DFT results

Mo3WSe3Te5 in Pm, biaxially strained by -3% in the (001) plane
functional: r2SCAN+D3(BJ)
longest Mo–neighbour distance in the first coordination sphere: 2.822 Å
strain perpendicular to the (001) plane: 2.854 %

W2MoO9 in Cmmm, -0.8% biaxial strain in the (001) plane
functional: PBEsol
longest Mo–neighbour distance in the first coordination sphere: 1.903 Å
strain perpendicular to the (001) plane: 0.095 %

NbW2Mo2Si10 in Fmmm
functional: PBEsol
longest Mo–neighbour distance in the first coordination sphere: 2.638 Å

CrMo3CN3 in Pm, at 3 GPa
functional: PBEsol
longest Mo–neighbour distance in the first coordination sphere: 2.177 Å
ΔV/V: -0.785 %

MoWSi4 in C2/m, biaxially strained by -3% in the (001) plane
functional: PBEsol
longest Mo–neighbour distance in the first coordination sphere: 2.591 Å
strain perpendicular to the (001) plane: 1.602 %

Nb3MoSe8 in Pmm2
functional: rev-vdW-DF2
longest Mo–neighbour distance in the first coordination sphere: 2.564 Å

Mo2Ta in Fmmm, biaxially strained by +1.5% in the (001) plane
functional: PBE
longest Mo–neighbour distance in the first coordination sphere: 3.253 Å
strain perpendicular to the (001) plane: -1.399 %

MoWO6 in Pmm2, biaxially strained by -2% in the (010) plane
functional: PBEsol
longest Mo–neighbour distance in the first coordination sphere: 1.896 Å
strain perpendicular to the (010) plane: 0.695 %